DFT results

crystal  space group  functional  result
InCoYLa2  P4/mmm, no. 123  DFT-r2SCAN  n(Co 3d) per atom summed over filled states 7.9; normalized first moment of the occupied Co 3d projected density of states about EF -2.15 eV; n(In 5s) per atom summed over filled states 1.3; normalized first moment of the occupied In 5s projected density of states about EF -4.94 eV; n(In 5p) per atom summed over filled states 2.5; normalized first moment of the occupied In 5p projected density of states about EF -0.91 eV
Mg6NiFeO8  Pmmm  r²SCAN+U  n(Ni 3d) per atom summed over filled states 8.3; nickel 3d band centre (filled states only, valence band top at zero) -3.85 eV; n(Fe 3d) per atom summed over filled states 6.2; iron 3d band centre (filled states only, valence band top at zero) -3.42 eV; n(O 2p) per atom summed over filled states 5.5; oxygen 2p band centre (filled states only, valence band top at zero) -4.12 eV
C15H15Cl5Cu5N3S3  Cm, no. 8  r²SCAN+rVV10  n(N 2p) per atom summed over filled states 3.0; nitrogen 2p band centre (filled states only, valence band top at zero) -7.57 eV; n(H 1s) per atom summed over filled states 0.6; hydrogen 1s band centre (filled states only, valence band top at zero) -7.46 eV; n(Cu 3d) per atom summed over filled states 9.8; copper 3d band centre (filled states only, valence band top at zero) -1.44 eV
IrRh3La2P4  P-4m2, no. 115  DFT-r2SCAN  n(Ir 5d) per atom summed over filled states 8.0; normalized first moment of the occupied Ir 5d projected density of states about EF -3.47 eV; n(P 3p) per atom summed over filled states 3.5; normalized first moment of the occupied P 3p projected density of states about EF -4.64 eV